First-principles data

monoclinic La1 Si1 Te3 (P21/c) / HSE06 hybrid DFT / calculated band gap: 2.03 eV
K2PtO3 (P63/mcm) / HSE06 hybrid DFT / calculated band gap: 3.71 eV
La3Sc5O12 (Ia-3d) / HSE06 hybrid DFT / calculated band gap: 5.22 eV
CaNpS3 (Pnma) / r2SCAN meta-GGA / calculated band gap: 0.81 eV